| formula | symmetry | method | Zr orbital magnetic moment (spin quantization axis along c) [Bohr magnetons] | Ti orbital magnetic moment (spin quantization axis along c) [Bohr magnetons] | orbital moment per Zr atom (M ∥ a) [Bohr magnetons] | orbital moment per Ti atom (M ∥ a) [Bohr magnetons] |
|---|---|---|---|---|---|---|
| Co<sub>11</sub>TiZr | #44 | r2SCAN + SOC | -0.028 | -0.022 | -0.024 | -0.023 |